A tantalum substitutional in diamond cubic Si (charge state -1, 2 unpaired electrons) was studied in r2SCAN meta-GGA, where its off-center displacement of Ta equals 0.01 angstrom.

Within r2SCAN meta-GGA, tantalum at the aluminum position in w-AlN (net charge +2 e) is found to have an off-center displacement of Ta of 0.07 angstrom.